Simulation summary

* Co(PF3)4 adsorbed on Co/Si-terminated CoSi(100): rev-vdW-DF2 (remark: some starts fell apart, so it may be short-lived) shortest bond from adsorbate F to surface Co 2.19 Å, longest Co-P bond length within the adsorbate 2.06 Å, longest F-P bond length within the adsorbate 1.66 Å